{"formula": "CoPdAu2In", "sg": "P3m1", "case": "+2% uniaxial strain along [0001]", "xc": "HSE06", "net magnetic moment μ [μB per atom]": 0.00}
{"formula": "trigonal Cu₃Nb₂S₈", "sg": "P3̄m1", "case": "using the Pd₃Nb₂S₈ cell parameters", "xc": "LDA", "net magnetic moment μ [μB per atom]": 0.00}
{"formula": "monoclinic Co₂Pd₃Mn₄", "sg": "C2/m", "xc": "PBEsol", "net magnetic moment μ [μB per atom]": 1.81}
{"formula": "orthorhombic BaEr₂CoO₅", "sg": "Immm", "xc": "LDA", "remark": "doubtful", "net magnetic moment μ [μB per atom]": 0.39}
{"formula": "triclinic C₁₀H₂₂MnN₄O₁₆P₄", "sg": "P1̄", "case": "pressurized to 5 GPa", "xc": "rev-vdW-DF2+U", "net magnetic moment μ [μB per atom]": 0.09}
{"formula": "tetragonal CrFe₂ZnN", "sg": "P4/mmm", "xc": "PBEsol+SOC", "net magnetic moment μ [μB per atom]": 0.63}
{"formula": "trigonal Fe₇Ni₂", "sg": "P3̄1m", "xc": "PBEsol+SOC", "net magnetic moment μ [μB per atom]": 2.17}
{"formula": "MnCo3Al2", "sg": "Cmmm", "case": "at 8 GPa", "xc": "TASK", "net magnetic moment μ [μB per atom]": 0.76}
{"formula": "tetragonal Li₂BaCrO₄", "sg": "I4̄2m", "case": "two-up, two-down spin sequence", "xc": "HSE06", "net magnetic moment μ [μB per atom]": 0.00}
{"formula": "hexagonal CrPdP", "sg": "P6̄2m", "case": "120° spin structure", "xc": "PBEsol", "net magnetic moment μ [μB per atom]": 0.00}
{"formula": "monoclinic MgMnCl₄", "sg": "P2/m", "xc": "PBEsol", "net magnetic moment μ [μB per atom]": 0.83}
{"formula": "hexagonal Zr₂FeZn₃", "sg": "P6₃/mmc", "xc": "PBEsol", "net magnetic moment μ [μB per atom]": 0.15}
{"formula": "MnFeNi4Ga2", "sg": "P4/mmm", "case": "+2% uniaxial strain along [001]", "xc": "HISS", "remark": "doubtful: it relaxed to a cell whose proportions differ from the given one's by over 8%", "net magnetic moment μ [μB per atom]": 1.18}
{"formula": "rhombohedral RbCrSe₂", "sg": "R3̄m", "case": "two-up, two-down spin sequence", "xc": "PBEsol+U", "net magnetic moment μ [μB per atom]": 0.00}
{"formula": "tetragonal HgCoC₄N₄Se₄", "sg": "I4̄", "case": "-0.8% (001) biaxial strain", "xc": "HSE06", "net magnetic moment μ [μB per atom]": 0.21}
{"formula": "tetragonal Sc₅Co₄Sb", "sg": "P4/mmm", "case": "ferromagnetic", "xc": "PBEsol", "net magnetic moment μ [μB per atom]": 0.04}